formula; case; theory; d_TS(B–Ge) of the bond formed in the reaction [Å]; d_TS(H–Ge) of the bond formed in the reaction [Å]; d_TS(B–H) of the bond cleaved in the reaction [Å]; lower bound on the saddle-point imaginary frequency [cm⁻¹]
H-terminated Ge(100)-(2×1), one H per surface dimer atom; reaction B2H6 → B2H5* + H* (with further changes of bonds), 1.28 nm² periodic slab model; r²SCAN+rVV10; 2.18; 1.68; 1.52; 293